Simulation summary

The reaction OH(surface) + 1/2 Cl2(g) → Cl(surface) + 1/2 O2(g) + 1/2 H2(g) on hydroxylated monoclinic HfO2(001) with a bridging OH coverage of 7.6 per nm², in which 1.9 OH per nm² have been replaced by Cl (1.05 nm² cell) was studied in r2SCAN+rVV10 (remark: not checked against measurements), where its mean reaction energy (from zero up to this coverage) equals 1.53 eV. The etch step (*Si)3CH + HCl(g) → (*Si)2CH2 + *SiCl (HCl breaking the C-Si back bond) on H/4H-SiC(000-1) at a coverage of one H on every surface C site (0.98 nm² cell) was studied in r2SCAN+rVV10 (remark: on the hexagonally stacked one of this polytype's two terraces), where its highest occupied level of the slab (before the step, relative to vacuum) equals -4.09 eV and its lowest unoccupied level of the slab (before the step, relative to vacuum) equals -1.16 eV. gaseous InH(NMe2)2 (name: bis(dimethylamido)hydridoindium) was studied in ωB97M-V//ωB97X-D3(BJ) (remark: not checked against measurements), where its vertical ionization energy equals 7.60 eV, its adiabatic ionization energy equals 7.14 eV, its adiabatic electron affinity equals 0.58 eV and its anion vertical detachment energy equals 1.63 eV. Within HSE06 on r2SCAN geometries, an O atom (bonded to 1 In, 1 Ga and 1 Zn at 1.88 to 2.09 Å) in amorphous InGaZnO4 quenched at 3 K/ps (defect-free, quenched sample 3) (remark: such values missed their lab check; a learned potential made the glass) is found to have a quadrupole coupling C_Q of ¹⁷O of 4.44 MHz. the gas-phase dissociation GaF2Br⁺ → GaFBr⁺ + F was studied in ωB97M-V//ωB97X-D3(BJ) (remark: not checked against measurements), where its dissociation energy at 0 K equals 2.20 eV. a 5-layer stack of BN in Ab Ca Ab Ca Ac stacking (sites lettered from the bottom, anions in capitals) was studied in HSE06 on r2SCAN+rVV10 geometries (remark: not checked against measurements), where its calculated band gap equals 5.7 eV. a rutile cell of 8 TiO2 formula units with substitution of 1 Al for Ti and 1 F for O (lowest arrangement found, (101) film clamped to the lattice of RuO2, space group P1) was studied in r2SCAN+rVV10 (remark: not checked against measurements; for one orientation of the dopants), where its calculated band gap equals 2.5 eV. a free-standing (100) film of 16 cation layers cut from tetragonal (P42/nmc) Hf0.5Zr0.5O2 (indexed on a 3.6 × 3.6 × 5.2 Å cell, Hf and Zr in alternate planes, bare) was studied in r2SCAN+rVV10 (remark: not checked against measurements), where its mean bond length in cation layer 7 (counted from the surface, mean of both faces) equals 2.146 Å and its mean bond length in cation layer 8 (counted from the surface, mean of both faces) equals 2.150 Å. The S(i) defect in rhodium (Rh) [Fm-3m] was studied in PBEsol + defect scattering theory, where its residual resistivity in the dilute limit equals 3.91 μΩ cm per at.%. wurtzite GaN alloyed with Sc at 16.7% of cation sites, where Sc-containing and Sc-free basal cation planes alternate (stress-free, Ga40Sc8N48 cell, single domain) was studied in LDA (remark: not checked against measurements), where its elastic constant C11 equals 322 GPa, its elastic constant C12 equals 139 GPa, its elastic constant C13 equals 117 GPa, its elastic constant C33 equals 324 GPa and its elastic constant C44 equals 80 GPa. The Vac(O) defect in disilicon dinitride oxide (Si2N2O) [Cmc21] (net spin 1 μB at charge -1 and 0 μB at charge -2) was studied in DD-r2SCAN, where its transition level above valence band (-1/-2) equals 7.33 eV and its transition level below conduction band (-1/-2) equals 0.72 eV. Within scalar-relativistic Hartree-Fock, an isolated pair of neutral As and Tl atoms (lowest electronic state found, spin-unrestricted) (remark: unlike r2SCAN's) is found to have a net number of unpaired spins (0.4 Å apart) of 2, a net number of unpaired spins (0.8 Å apart) of 2 and a net number of unpaired spins (2 Å apart) of 2. Within transition-state theory on r2SCAN+rVV10, the reaction Mo(cht)(CO)3 → Mo(cht)(CO)2* + CO (Mo(cht)(CO)3 = tricarbonyl(cycloheptatriene)molybdenum) at a full inhibitor layer of butanal (bound by butanal → C4H8O*; 0.9 per nm²) on amorphous Si3N4 with 4.3 NH2 and 4.3 NH per nm² (1.16 nm² cell, gas at 10 Pa) (remark: not checked against measurements; an unconfirmed saddle; its edge-sharing tetrahedra may be unusually reactive; one patch of a glass that a learned potential made; the slab has a lower form; with estimated vibrations) is found to have a log10 of the net rate per site in s⁻¹, ignoring competing reactions (150 °C) of -7.9, a log10 of the net rate per site in s⁻¹, ignoring competing reactions (250 °C) of -6.7 and a log10 of the net rate per site in s⁻¹, ignoring competing reactions (350 °C) of -5.9. An O atom (bonded to 2 In and 2 Ga; to 2 In and 1 Ga without the defect; 2.67 Å from the defect) at interstitial H (charge -1; as a hydroxyl; nearest metals Ga at 2.4 Å, In at 2.6 Å, Zn at 2.7 Å, In at 2.7 Å and In at 2.9 Å) in amorphous oxide with a metal composition of In:Ga:Zn = 3:1:2 was studied in r²SCAN (remark: not checked against measurements; a learned potential made the glass; metals trap two of the electrons, and in HSE06 such forms are almost never as stable as charge +1; includes a lasting rearrangement of the glass; without the cell's charged background, about 0.2 eV higher per unit of positive charge; with the core hole its sign may differ), where its initial-state O 1s binding-energy shift (relative to its element's mean in the defect-free film) equals -0.22 eV and its initial-state O 1s binding-energy shift (relative to the same atom without the defect) equals 0.10 eV. The reaction Ge-H* + SiH3Cl → Ge-SiH2Cl* + H2 on Ge(100)-(2×1) with H-Ge-Ge-H surface dimers (one H per dimer atom) (1.28 nm² cell, gas at 10 Pa) was studied in transition-state theory on r2SCAN+rVV10 (remark: this method missed its lab check on sticking probabilities; with estimated vibrations), where its log10 of the net rate per site in s⁻¹, ignoring competing reactions (150 °C) equals -18.5, its log10 of the net rate per site in s⁻¹, ignoring competing reactions (250 °C) equals -14.8, its log10 of the net rate per site in s⁻¹, ignoring competing reactions (350 °C) equals -12.2 and its log10 of the net rate per site in s⁻¹, ignoring competing reactions (450 °C) equals -10.3. Within scalar-relativistic r2SCAN, a two-atom system of uncharged Ca and V in free space (lowest electronic state found, the interaction energy over the bare nuclei's repulsion) (remark: not checked against measurements; r2SCAN's free V atom has a configuration that isn't the lowest in CCSD(T)) is found to have a screening function (0.8 Å apart) of 0.0216, a screening function (0.9 Å apart) of 0.0154, a screening function (1 Å apart) of 0.0112, a screening function (1.1 Å apart) of 0.00797, a screening function (1.2 Å apart) of 0.00567 and a screening function (1.3 Å apart) of 0.00398. Within scalar-relativistic PBE0, a single gas-phase pair of neutral Cs atoms (lowest electronic state found, classical scattering by the repulsive part of the potential, by centre-of-mass energy) (remark: not checked against measurements) is found to have a momentum-transfer cross section (at 100 eV) of 7.19 Å², a momentum-transfer cross section (at 300 eV) of 4.23 Å², a momentum-transfer cross section (at 1000 eV) of 2.22 Å² and a momentum-transfer cross section (at 3000 eV) of 1.16 Å². gaseous NHtBu (name: tert-butylaminyl radical) was studied in CCSD(T)//ωB97X-D3(BJ) (remark: not checked against measurements), where its vertical ionization energy equals 9.89 eV, its adiabatic ionization energy (the cation is rearranged) equals 5.04 eV, its vertical electron affinity equals 0.66 eV and its anion vertical detachment energy equals 0.89 eV. gaseous FeF3 (name: iron trifluoride) was studied in CCSD(T)//ωB97X-D3(BJ) (remark: not checked against measurements; a large triples correction), where its adiabatic ionization energy equals 12.85 eV. P on O's site in MgO [Fm-3m] (charge +1, spin 1, about D3d symmetry, nucleus: O with 6 Mg at 2.10 to 2.16 Å, 2.96 Å from the atom with the most spin, mean of 6 alike) was studied in r2SCAN on HSE06 geometries (remark: in a test radical the isotropic part was over 25% off the all-electron value), where its isotropic ¹⁷O hyperfine coupling a equals -14.3 MHz and its axial ¹⁷O hyperfine coupling b (A∥ = a + 2b) equals -6.76 MHz. Within PBEsol on HSE06 geometries, B on Si's site next to Ge on Si's site in alpha-quartz SiO2 [P3221] (charge +1, spin 1, about C1 symmetry, nucleus: O with 2 Si at 1.59 to 1.63 Å, 2.6 Å from the atom with the most spin) (remark: HSE06, which gave the structure, may spread the hole too far) is found to have an isotropic ¹⁷O hyperfine coupling a of -1.18 MHz, an axial ¹⁷O hyperfine coupling b (A∥ = a + 2b) of -5.81 MHz, a quadrupole coupling eQVzz/h of ¹⁷O of -5.02 MHz and a net spin on the atom (in its Voronoi cell) of 0.070 electrons. the gas-phase ligand exchange TiF4 + AlH3 → TiHF3 + AlH2F was studied in PW6B95-D3(BJ)//ωB97X-D3(BJ) (remark: not checked against measurements), where its transition-state enthalpy at 298 K (relative to the separated reactants, singlet path, step 2 of 2) equals -68.9 kJ/mol. An H atom (neighbours Ga at 1.64 Å (which has 3 O), Ga at 1.94 Å (4 O); nearest O at 2.60 and 2.78 Å) at an O vacancy holding one H (charge +1; as H on metal; the missing O was bonded to 2 Ga and 1 Zn; nearest metals Ga at 1.9 Å, Ga at 2.0 Å, Ga at 3.2 Å, Ga at 3.3 Å and Zn at 3.5 Å) in amorphous GaZnO_x (Ga/Zn = 5/1) was studied in HSE06 on r2SCAN geometries (remark: such values missed their lab check, which had only other elements; a learned potential made the glass), where its quadrupole coupling C_Q of ²H equals 0.073 MHz and its field-gradient asymmetry η equals 0.14. Within r2SCAN+rVV10, monoclinic (P21/c) ZrO2 with uncompensated vacancies on 6.25% of the O sites (stress-free, Zr32O60 cell) is found to have a density of 5.778 g/cm³ and an effective polar phonon frequency of 359 cm-1. Within r²SCAN, an ordered alloy with Mg on 1 of 8 Ga sites in gallium arsenide (GaAs) [F-43m] (neutral Ga7MgAs8 cell of symmetry F-43m, in shear on (111) along [11-2], other stresses relaxed) is found to have a volume change (at 21% shear strain) of -1.1 %, a volume change (at 24.5% shear strain) of -1.6 %, a volume change (at 28% shear strain) of -2.1 %, a volume change (at 31.5% shear strain) of -2.9 %, a volume change (at 33.2% shear strain) of -3.4 % and a volume change (at 35% shear strain) of -4.0 %. Within harmonic transition-state theory on rev-vdW-DF2, the CO2* → CO* + O* step on ruthenium/silicon-terminated CsCl-type RuSi(110) (remark: this method missed its lab check on barriers) is found to have a log10 of the forward rate constant in s⁻¹ (200 °C) of 8.1, a log10 of the forward rate constant in s⁻¹ (300 °C) of 8.5, a log10 of the forward rate constant in s⁻¹ (400 °C) of 8.8, a log10 of the backward rate constant in s⁻¹ (300 °C, per site at unit coverages) of 0.9 and a log10 of the reaction probability per collision from the gas (300 °C) of -4.0. Within r²SCAN, Si-terminated fluorite CoSi2(111) with a flat, clean surface (cut with its top layer 0.77 Å above the next (Co) layer, 147 Å² surface cell) (remark: not checked against measurements) is found to have a fraction of reflected electrons that keep their in-plane wavevector of 1 and a fraction of electrons reflected into another band of 0.47. Br loss from Ta(NH2)Br3* to give Ta(NH2)Br2* and Br* on the N-terminated (10-11) facet of epsilon-TaN was studied in harmonic transition-state theory on rev-vdW-DF2 (remark: this method missed its lab check on barriers; no saddle, as the path falls straight to the products), where its log10 of the forward rate constant in s⁻¹ (200 °C) equals 13.0, its log10 of the forward rate constant in s⁻¹ (300 °C) equals 13.0, its log10 of the forward rate constant in s⁻¹ (400 °C) equals 12.9 and its log10 of the backward rate constant in s⁻¹ (300 °C, per site at unit coverages) equals 7.2. Within r²SCAN, Mg on Si's site in zinc-blende GeSi [F-43m] (ordered model, charge -2) is found to have an on-site force constant of Mg (in any direction) of 8.6 eV/Å². o-ScRuSi ((100) top surface, current along [010], single crystal with fully diffuse surfaces) was studied in r2SCAN + a Boltzmann size-effect model (remark: not checked against measurements; its bulk resistivity comes from a calculation that missed its lab check), where its square-wire resistivity at 295 K (5 nm wide) equals 57.9 μΩ cm, its square-wire resistivity at 295 K (10 nm wide) equals 51.1 μΩ cm and its square-wire resistivity at 295 K (20 nm wide) equals 47.9 μΩ cm. Within CCSD(T)//ωB97X-D3(BJ), gaseous SiH2(tBu) (name: (tert-butyl)dihydridosilicon) (remark: not checked against measurements) is found to have a vertical ionization energy of 7.89 eV, an adiabatic ionization energy of 6.90 eV, a vertical electron affinity of 0.78 eV and an anion vertical detachment energy of 1.83 eV. An N atom (bonded to H and 2 C, and to Mo of the surface) of intact adsorbed HNMe2 on bare Mo(110) (coverage 0.89 per nm²) was studied in r2SCAN on r2SCAN+rVV10 geometries, where its Bader charge of N (ground state) equals -1.22 e, its Bader charge of N (with the core hole, counting its charge) equals -1.25 e and its adsorbate's gain of Bader electrons with the core hole (which overstates the charge transfer) equals 0.43.